Ba3PdPt2Mn3Ga3 (Cm) / HSE (remark: doubtful: it includes the strain energy of another functional's geometry) / energy of mixing from BaPdMnGa and BaPtMnGa in the R3m structure: 0.456 meV/atom